First-principles data

When a Zn atom occupying a Mo lattice site (site 1 of 2) in MoN (P63/mmc, no. 194) (1 in 16) is calculated with r2SCAN+SOC, the density of electronic states g(E) within roughly 0.4 eV on either side of the Fermi level is 0.354 states/eV per atom. When Ni4TiZrHfAs2P2 (Pm, no. 6) is calculated with DFT (PBEsol) (remark: doubtful: the average over energy may be far from the value at the Fermi level itself, and can even change the other way), the density of electronic states g(E) within roughly 0.4 eV on either side of the Fermi level is 0.386 states/eV per atom. When ordered SrAl0.5Ga0.5P2O8 (C2/m, no. 12) is calculated with r2SCAN meta-GGA, the density of electronic states g(E) within roughly 0.4 eV on either side of the Fermi level is 0.604 states/eV per atom and the mixing enthalpy with respect to C2/m SrGaP2O8 and C2/m SrAlP2O8 is 1.734 meV atom⁻¹. We ran rVV10 on ordered HfSe1.5Te0.5 (Pm, no. 6) and found that its density of electronic states g(E) within roughly 0.4 eV on either side of the Fermi level is 0.148 states/eV per atom. We ran optB88-vdW on an Al atom occupying a B lattice site in Co3FeYB (P6/mmm, no. 191) (1 in 6) and found that its density of electronic states g(E) within roughly 0.4 eV on either side of the Fermi level is 0.968 states/eV per atom, its electron spin polarization in an energy window around E_F is -31.25 %, its net magnetic moment of the simulation cell (spin only) is 25.76 μ_B and its maximum spin magnetic moment on a single atom is 2.531 μ_B. We ran rev-vdW-DF2 on ZrTe2S (P21/m) and found that its density of electronic states g(E) within roughly 0.4 eV on either side of the Fermi level is 0.241 states/eV per atom and its mixing enthalpy with respect to P21/m ZrS3 and P21/m ZrTe3 is 23.30 meV atom⁻¹. When a P atom occupying an As lattice site in ZnCa2NAs (P4/mmm, no. 123) (12.5% P) is calculated with OFR2, the density of electronic states g(E) within roughly 0.4 eV on either side of the Fermi level is 0.109 states/eV per atom. When a Fe atom occupying a Ni lattice site in NiSi (Pmmn, no. 59) (1 in 16) is calculated with r2SCAN meta-GGA, the density of electronic states g(E) within roughly 0.4 eV on either side of the Fermi level is 0.236 states/eV per atom. We ran DFT (PBEsol) on a Hf atom occupying a Zr lattice site (4-fold site) in GaZr4C2 (Cmcm, no. 63) (1 in 24) and found that its density of electronic states g(E) within roughly 0.4 eV on either side of the Fermi level is 0.514 states/eV per atom. We ran HISS on a Mg atom occupying a Si lattice site in Co3Si (P63/mmc, no. 194) (1 in 6) (remark: doubtful: the cells may be in different spin or electronic states, so their differences needn't come from the stated change) and found that its density of electronic states g(E) within roughly 0.4 eV on either side of the Fermi level is 0.194 states/eV per atom. We ran TASK on a neutral Ru monovacancy (13-fold site) in Ru3WSi2 (P4/mmm, no. 123) (24-atom cell) and found that its density of electronic states g(E) within roughly 0.4 eV on either side of the Fermi level is 0.363 states/eV per atom. When a Cl atom occupying a C lattice site in MAX-phase GaMo2C (1 in 8) is calculated with HSE06 hybrid DFT, the density of electronic states g(E) within roughly 0.4 eV on either side of the Fermi level is 0.378 states/eV per atom. We ran HSE06 hybrid DFT on Cl substituting for S (4-fold site) in Ir3S8 (R-3) (1 in 24) and found that its density of electronic states g(E) within roughly 0.4 eV on either side of the Fermi level is 0.025 states/eV per atom. When a Mg atom occupying a Ti lattice site (14-fold site) in Co4VTi3 (P4/mmm, no. 123) (1 in 12) is calculated with DFT (PBEsol), the density of electronic states g(E) within roughly 0.4 eV on either side of the Fermi level is 1.082 states/eV per atom, the electron spin polarization in an energy window around E_F is 23.54 % and the maximum spin magnetic moment on a single atom is 1.086 μ_B. We ran AM05 on HfZrNb2Sn2 (I4mm) and found that its density of electronic states g(E) within roughly 0.4 eV on either side of the Fermi level is 0.592 states/eV per atom. We ran DFT (PBEsol) on Ag2CuO (C2/m, no. 12) and found that its density of electronic states g(E) within roughly 0.4 eV on either side of the Fermi level is 0.302 states/eV per atom, its isotropic shear modulus μ (Hill approximation) is 34.11 GPa, its Young's modulus (Voigt–Reuss–Hill average) is 93.95 GPa, its Γ-point frequency of the computational cell's topmost phonon branch is 425.3 cm⁻¹, its mixing enthalpy with respect to P-31m Ag3O and P-31m Cu3O is 8.065 meV atom⁻¹ and its Poisson's ratio from the Hill-averaged bulk and shear moduli is 0.377.